- ordered Hg0.5Zn0.5SnO3 [R3, rhombohedral], (0001) biaxial strain, ε∥ = +2.4%, ε⊥ = 0: optB88-vdW calculated lowest direct band-gap energy E_dir 0.356 eV
- MgPbO2, free-standing 2D crystal, both in-plane lattice constants changed by +1.5%: rSCAN calculated lowest direct band-gap energy E_dir 3.606 eV
- BaCaHf2O6 [P4/mmm]: DFT-HSE06 calculated lowest direct band-gap energy E_dir 5.572 eV
- zinc-blende InP [F-43m]: HSE06@PBE calculated lowest direct band-gap energy E_dir 1.068 eV; vs measured: band gap = 1.35 eV (sphalerite, at Γ)
- Hf3GeO8 [Pmm2, orthorhombic]: HSE06@PBE calculated lowest direct band-gap energy E_dir 3.638 eV
- Tl3GeF7 [P4/mbm, tetragonal], +1.6% biaxial strain parallel to (001): PBE+rVV10L calculated lowest direct band-gap energy E_dir 3.500 eV
- GeSi5 [P3m1, trigonal]: HSE06@PBE calculated lowest direct band-gap energy E_dir 1.996 eV
- B4 magnesium oxide, strained +1.5% in shear between [11-20] and [1-100]: GW (G0W0@PBEsol) calculated lowest direct band-gap energy E_dir 5.693 eV; vs measured: unstrained MgO (rock-salt, Fm-3m): band gap = 7.8 eV (approximate)